First-principles data

bare Cu(111), surface Cu atom (bonded to 9 Cu, and to C of the adsorbate; 0.1 Å above the adsorbate-free surface's top heavy atom; one of 3 alike) beside intact adsorbed CH3, coverage 1.14 per nm² by r²SCAN ΔSCF on r²SCAN+rVV10 geometries => copper 2p3/2 electron binding energy below the Fermi level after calibration against a single experimental peak 932.64 eV, Cu 2p3/2 core-level shift with respect to the substrate line -0.16 eV, Cu 2p3/2 initial-state shift vs. the substrate line -0.17 eV, final-state component of the Cu 2p3/2 CLS (referenced to the substrate line) 0.01 eV